First-principles data

crystal; system; method; remark; C_Q (e²qQ/h) of ¹⁷O [MHz]; electric field gradient asymmetry parameter
low-density amorphous InGaZnO4 (5.53 g/cm³); "O atom (bonded to 1 In, 1 Ga and 1 Zn; 3.09 Å from the defect) at an O vacancy (charge +2; the missing O was bonded to 1 In and 2 Ga; nearest metals In at 2.3 Å, Ga at 2.5 Å, Zn at 2.9 Å, Ga at 3.1 Å and Ga at 3.5 Å)"; r2SCAN; "such values missed their lab check; a learned potential made the glass; the sign means little, as η is near 1"; 4.70; 0.95